DFT results

a-SiO2 with F at an areal density of 4.1 × 10¹⁴ cm⁻², etch step (*O)3SiF + HF(g) + H2O(g) → (*O)2SiF2 + *OH + H2O(g) (HF breaking the Si-O back bond, with H2O as the proton's relay), 1.45 nm² slab cell, reaction at the Si with starting bonds of 1.56 Å to F and 1.61, 1.62 and 1.64 Å to O, of which the 1.64 Å one is cleaved; r²SCAN+rVV10 (remark: this method missed its lab check on barriers; one patch of a glass that a learned potential made; one site of one small amorphous model; the surface is metastable, as it has a lower form); ΔE‡ relative to the adsorbed reactants: 0.92 eV; E(TS) − E(separated reactants): -0.24 eV; backward activation energy Ea,b (adsorbed products as reference): 1.60 eV